rhombohedral Ba<sub>3</sub>As<sub>2</sub>O<sub>8</sub> (01-12) grown on cubic BaO (100) was studied in r2SCAN+rVV10 with HSE06 band edges, where its barrier height for holes going from the film to the substrate equals -2.58 eV and its barrier height for electrons going from the substrate to the film equals 0.461 eV.

monoclinic ZnWO<sub>4</sub> (010) grown on tetragonal ZrGeO<sub>4</sub> (001) was studied in r2SCAN+rVV10 with HSE06 band edges, where its barrier height for holes going from the film to the substrate equals 0.0768 eV and its barrier height for electrons going from the substrate to the film equals -1.40 eV.

Within r2SCAN+rVV10 with HSE06 band edges, I-42m Cu2ZnSiTe4(001) on F-43m AlP(100) is found to have a barrier height for holes going from the film to the substrate of 0.947 eV and a barrier height for electrons going from the substrate to the film of -0.440 eV.

Within r2SCAN+rVV10 with HSE06 band edges, cubic SrO (100) grown on cubic La<sub>2</sub>Zr<sub>2</sub>O<sub>7</sub> (110) is found to have a barrier height for holes going from the film to the substrate of 0.618 eV and a barrier height for electrons going from the substrate to the film of -0.154 eV.

Within r2SCAN+rVV10 with HSE06 band edges, orthorhombic K<sub>2</sub>Se<sub>3</sub> (100) grown on orthorhombic YF<sub>3</sub> (010) is found to have a barrier height for holes going from the film to the substrate of 5.18 eV and a barrier height for electrons going from the substrate to the film of -3.65 eV.

cubic KCl (100) grown on cubic Na<sub>3</sub>OCl (100) was studied in r2SCAN+rVV10 with HSE06 band edges, where its barrier height for holes going from the film to the substrate equals -2.49 eV and its barrier height for electrons going from the substrate to the film equals 0.446 eV.

Within r2SCAN+rVV10 with HSE06 band edges, tetragonal Sr<sub>2</sub>TiO<sub>4</sub> (001) grown on cubic RbH (100) is found to have a barrier height for holes going from the film to the substrate of -0.278 eV and a barrier height for electrons going from the substrate to the film of -0.645 eV.

cubic ZnS (110) grown on triclinic Mg<sub>2</sub>V<sub>2</sub>O<sub>7</sub> (001) was studied in r2SCAN+rVV10 with HSE06 band edges, where its barrier height for holes going from the film to the substrate equals 2.43 eV and its barrier height for electrons going from the substrate to the film equals 1.61 eV.

tetragonal ZnAl<sub>2</sub>Te<sub>4</sub> (100) grown on hexagonal WSe<sub>2</sub> (0001) was studied in r2SCAN+rVV10 with HSE06 band edges, where its barrier height for holes going from the film to the substrate equals -1.03 eV and its barrier height for electrons going from the substrate to the film equals -0.250 eV.

Within r2SCAN+rVV10 with HSE06 band edges, orthorhombic BaTiO<sub>3</sub> (100) grown on monoclinic Ca<sub>3</sub>WO<sub>6</sub> (001) is found to have a barrier height for holes going from the film to the substrate of 0.555 eV and a barrier height for electrons going from the substrate to the film of -0.549 eV.

Within r2SCAN+rVV10 with HSE06 band edges, trigonal HfS<sub>2</sub> (0001) grown on cubic ZrO<sub>2</sub> (111) is found to have a barrier height for holes going from the film to the substrate of 0.514 eV and a barrier height for electrons going from the substrate to the film of -2.63 eV.

Within r2SCAN+rVV10 with HSE06 band edges, trigonal ZrS<sub>2</sub> (0001) grown on cubic SnTe (100) is found to have a barrier height for holes going from the film to the substrate of -1.76 eV and a barrier height for electrons going from the substrate to the film of -0.340 eV.

Within r2SCAN+rVV10 with HSE06 band edges, cubic NaBr (100) grown on cubic BaSnO<sub>3</sub> (100) is found to have a barrier height for holes going from the film to the substrate of 0.715 eV and a barrier height for electrons going from the substrate to the film of 3.47 eV.

cubic ZrO<sub>2</sub> (110) grown on cubic CuCl (100), lattice match 2 was studied in r2SCAN+rVV10 with HSE06 band edges, where its barrier height for holes going from the film to the substrate equals -3.37 eV and its barrier height for electrons going from the substrate to the film equals -0.735 eV.

Within r2SCAN+rVV10 with HSE06 band edges, orthorhombic BaTiO<sub>3</sub> (010) grown on orthorhombic LaRhO<sub>3</sub> (001) is found to have a barrier height for holes going from the film to the substrate of -1.62 eV and a barrier height for electrons going from the substrate to the film of -0.250 eV.

trigonal HfSe<sub>2</sub> (0001) grown on monoclinic Ag<sub>2</sub>SiS<sub>3</sub> (10-1) was studied in r2SCAN+rVV10 with HSE06 band edges, where its barrier height for holes going from the film to the substrate equals 0.240 eV and its barrier height for electrons going from the substrate to the film equals -1.27 eV.